Formula  System  Functional  Remark  Result
the reaction SiH2N(C(CH3)(NCH3))(CH3)* → SiHN(C(CH3)(NCH3))(CH3)* + H* on Ni(111)  -  harmonic transition-state theory on optB88-vdW//rev-vdW-DF2  the same calculation in rev-vdW-DF2 missed its lab check on barriers  log10 of the forward rate coefficient in s⁻¹ at 200 °C 11.7; log10 of the forward rate coefficient in s⁻¹ at 300 °C 11.8; log10 of the forward rate coefficient in s⁻¹ at 400 °C 11.9; log10 of the reverse rate constant in s⁻¹ at 300 °C, per site at unit coverages 9.4
elementary step MoO₂Br₂* → MoO₂Br* + Br* on B-covered Mo(110) with 23.2 preadsorbed B atoms per nm²  in-plane cell area 1.12 nm²  harmonic transition-state theory on RPBE//rev-vdW-DF2  may be too fast, as any rise to the separated fragments isn't counted; the reactant is unbound in this method, so this means little  log10 of the forward rate coefficient in s⁻¹ at 200 °C 7.5; log10 of the forward rate coefficient in s⁻¹ at 300 °C 8.3; log10 of the forward rate coefficient in s⁻¹ at 400 °C 8.9
Ti(CH₃)Cl(a) → Ti(CH₃)(a) + Cl(a) on the Si-terminated (111) face of TiSi₂, Strukturbericht C54  -  harmonic transition-state theory on r2SCAN+rVV10//rev-vdW-DF2  the same calculation in rev-vdW-DF2 missed its lab check on barriers  log10 of the forward rate coefficient in s⁻¹ at 200 °C 4.9; log10 of the forward rate coefficient in s⁻¹ at 300 °C 6.4; log10 of the forward rate coefficient in s⁻¹ at 400 °C 7.5; log10 of the reverse rate constant in s⁻¹ at 300 °C, per site at unit coverages 10.3
CFCOH* dissociation to CFCO* + H* at the (211) surface of rhodium  -  harmonic transition-state theory on optB88-vdW//rev-vdW-DF2  the same calculation in rev-vdW-DF2 missed its lab check on barriers  log10 of the forward rate coefficient in s⁻¹ at 200 °C 6.1; log10 of the forward rate coefficient in s⁻¹ at 300 °C 7.4; log10 of the forward rate coefficient in s⁻¹ at 400 °C 8.3; log10 of the reverse rate constant in s⁻¹ at 300 °C, per site at unit coverages 3.6; log10 of the reactive sticking coefficient at 300 °C 0.0
reaction H2* + Cl* → HCl* + H* on Mo/Si-terminated tetragonal MoSi2(110)  -  harmonic transition-state theory on RPBE//rev-vdW-DF2  -  log10 of the forward rate constant in s⁻¹ at 200 °C, per site at unit coverages -1.4; log10 of the forward rate constant in s⁻¹ at 300 °C, per site at unit coverages 1.0; log10 of the forward rate constant in s⁻¹ at 400 °C, per site at unit coverages 2.6; log10 of the reverse rate constant in s⁻¹ at 300 °C, per site at unit coverages 11.5
surface reaction HCO* → CH* + O* on the Al-terminated γ-TiAl(110) surface  -  harmonic transition-state theory on optB88-vdW//rev-vdW-DF2  the same calculation in rev-vdW-DF2 missed its lab check on barriers  log10 of the forward rate coefficient in s⁻¹ at 200 °C 11.2; log10 of the forward rate coefficient in s⁻¹ at 300 °C 11.5; log10 of the forward rate coefficient in s⁻¹ at 400 °C 11.8; log10 of the reverse rate constant in s⁻¹ at 300 °C, per site at unit coverages -8.3
bond cleavage in Mo(NH₃)Br₃* yielding Mo(NH₂)Br₃* and H* on the Mo/N-terminated (001) facet of β-phase Mo₂N  -  harmonic transition-state theory on RPBE//rev-vdW-DF2  the barrier may be far too high, as the path may not begin at the reactant's lowest pose  log10 of the forward rate coefficient in s⁻¹ at 200 °C 4.9; log10 of the forward rate coefficient in s⁻¹ at 300 °C 6.2; log10 of the forward rate coefficient in s⁻¹ at 400 °C 7.2; log10 of the reverse rate constant in s⁻¹ at 300 °C, per site at unit coverages -1.5
hydrogen-transfer step H₂O* + Me-amd* → OH* + HMe-amd* over Ru(10-11)  HMe-amd: N,N'-dimethylacetamidine, Me-amd: N,N'-dimethylacetamidinate  harmonic transition-state theory on r2SCAN+rVV10//rev-vdW-DF2  the same calculation in rev-vdW-DF2 missed its lab check on barriers  log10 of the forward rate constant in s⁻¹ at 200 °C, per site at unit coverages 6.0; log10 of the forward rate constant in s⁻¹ at 300 °C, per site at unit coverages 6.8; log10 of the forward rate constant in s⁻¹ at 400 °C, per site at unit coverages 7.5; log10 of the reverse rate constant in s⁻¹ at 300 °C, per site at unit coverages 5.1
the reaction Al(C2H5)3* → Al(C2H5)2* + C2H5* on Al-terminated RuAl(100)  -  harmonic transition-state theory on rev-vdW-DF2  this method missed its lab check on barriers  log10 of the forward rate coefficient in s⁻¹ at 200 °C 5.4; log10 of the forward rate coefficient in s⁻¹ at 300 °C 6.8; log10 of the forward rate coefficient in s⁻¹ at 400 °C 7.8; log10 of the reverse rate constant in s⁻¹ at 300 °C, per site at unit coverages 8.1; log10 of the reactive sticking coefficient at 300 °C 0.0
dissociation step *HCOOH → *HCO + *OH on the (111) facet of Ir  -  harmonic transition-state theory on r2SCAN+rVV10//rev-vdW-DF2  the same calculation in rev-vdW-DF2 missed its lab check on barriers  log10 of the forward rate coefficient in s⁻¹ at 200 °C 8.6; log10 of the forward rate coefficient in s⁻¹ at 300 °C 9.2; log10 of the forward rate coefficient in s⁻¹ at 400 °C 9.6; log10 of the reverse rate constant in s⁻¹ at 300 °C, per site at unit coverages 9.6; log10 of the reactive sticking coefficient at 300 °C -0.1
elementary step *CuF → *Cu + *F on Cu(111)  -  harmonic transition-state theory on rev-vdW-DF2  this method missed its lab check on barriers  log10 of the forward rate coefficient in s⁻¹ at 200 °C 11.0; log10 of the forward rate coefficient in s⁻¹ at 300 °C 11.3; log10 of the forward rate coefficient in s⁻¹ at 400 °C 11.6; log10 of the reverse rate constant in s⁻¹ at 300 °C, per site at unit coverages 11.7; log10 of the reactive sticking coefficient at 300 °C 0.0
the reaction CH3C(N)NH* → CH3C(N)N* + H* on Co(0001)  -  harmonic transition-state theory on optB88-vdW//rev-vdW-DF2  the same calculation in rev-vdW-DF2 missed its lab check on barriers  log10 of the forward rate coefficient in s⁻¹ at 200 °C 1.6; log10 of the forward rate coefficient in s⁻¹ at 300 °C 3.6; log10 of the forward rate coefficient in s⁻¹ at 400 °C 5.0; log10 of the reverse rate constant in s⁻¹ at 300 °C, per site at unit coverages 3.3
surface dissociation step SiCl₂I* + * → SiClI* + Cl* on Co/Si-terminated CoSi(100)  -  harmonic transition-state theory on RPBE//rev-vdW-DF2  -  log10 of the forward rate coefficient in s⁻¹ at 200 °C 9.4; log10 of the forward rate coefficient in s⁻¹ at 300 °C 10.0; log10 of the forward rate coefficient in s⁻¹ at 400 °C 10.4; log10 of the reverse rate constant in s⁻¹ at 300 °C, per site at unit coverages 11.6
the reaction SiCl3I* → SiCl3* + I* on Si-terminated CoSi2(111)  -  harmonic transition-state theory on RPBE//rev-vdW-DF2  the reactant is unbound in this method, so this means little  log10 of the forward rate coefficient in s⁻¹ at 200 °C 4.8; log10 of the forward rate coefficient in s⁻¹ at 300 °C 6.2; log10 of the forward rate coefficient in s⁻¹ at 400 °C 7.2
surface reaction SiH₃SiH₂SiH₂(a) → SiH₂SiH₂(a) + SiH₃(a) over Si-terminated PtSi(011) (axes b < a < c)  -  harmonic transition-state theory on optB88-vdW//rev-vdW-DF2  the same calculation in rev-vdW-DF2 missed its lab check on barriers  log10 of the forward rate coefficient in s⁻¹ at 200 °C 6.0; log10 of the forward rate coefficient in s⁻¹ at 300 °C 7.1; log10 of the forward rate coefficient in s⁻¹ at 400 °C 7.8; log10 of the reverse rate constant in s⁻¹ at 300 °C, per site at unit coverages -3.7
decomposition of adsorbed SiHOCH(CH₂N(CH₃)₂)(CH₃) to adsorbed dmap and SiH on silicon-terminated NiSi₂(111)  dmap: 1-dimethylamino-2-propoxide  harmonic transition-state theory on optB88-vdW//rev-vdW-DF2  the same calculation in rev-vdW-DF2 missed its lab check on barriers  log10 of the forward rate coefficient in s⁻¹ at 200 °C 10.9; log10 of the forward rate coefficient in s⁻¹ at 300 °C 11.2; log10 of the forward rate coefficient in s⁻¹ at 400 °C 11.4; log10 of the reverse rate constant in s⁻¹ at 300 °C, per site at unit coverages 7.0
elementary step Ni(CH₂CHCH₂)₂* → Ni(CH₂CHCH₂)* + CH₂CHCH₂* on NiSi(111) with mixed Ni/Si termination  -  harmonic transition-state theory on rev-vdW-DF2  this method missed its lab check on barriers  log10 of the forward rate coefficient in s⁻¹ at 200 °C 6.6; log10 of the forward rate coefficient in s⁻¹ at 300 °C 7.6; log10 of the forward rate coefficient in s⁻¹ at 400 °C 8.4; log10 of the reverse rate constant in s⁻¹ at 300 °C, per site at unit coverages -6.1; log10 of the reactive sticking coefficient at 300 °C 0.0
the reaction Al(CH2CHCH2)(C2H5)* → Al(CH2CHCH2)* + C2H5* on Al/Rh-terminated RhAl(110)  -  harmonic transition-state theory on rev-vdW-DF2  this method missed its lab check on barriers; a bond is so stretched that an adsorbate may be little more than its pieces; the path may not begin at the reactant's pose  log10 of the forward rate coefficient in s⁻¹ at 200 °C 3.8; log10 of the forward rate coefficient in s⁻¹ at 300 °C 5.5; log10 of the forward rate coefficient in s⁻¹ at 400 °C 6.7
the reaction CH4* → CH3* + H* on Al/Ni-terminated NiAl(110) precovered with 8.5 CH3 per nm²  0.94 nm² cell  harmonic transition-state theory on RPBE//rev-vdW-DF2  the barrier may be too high, as the path starts above the reactants' lowest state  log10 of the forward rate coefficient in s⁻¹ at 200 °C -22.1; log10 of the forward rate coefficient in s⁻¹ at 300 °C -16.6; log10 of the forward rate coefficient in s⁻¹ at 400 °C -12.7; log10 of the reverse rate constant in s⁻¹ at 300 °C, per site at unit coverages 6.5; log10 of the reactive sticking probability at 300 °C, assuming no blocking by the layer -29.9
Al(CH₃)ClF(ads) → AlClF(ads) + CH₃(ads) on Al₃Ti(110) with Al termination  -  harmonic transition-state theory on rev-vdW-DF2  this method missed its lab check on barriers  log10 of the forward rate coefficient in s⁻¹ at 200 °C 8.1; log10 of the forward rate coefficient in s⁻¹ at 300 °C 8.8; log10 of the forward rate coefficient in s⁻¹ at 400 °C 9.3; log10 of the reverse rate constant in s⁻¹ at 300 °C, per site at unit coverages 12.0; log10 of the reactive sticking coefficient at 300 °C 0.0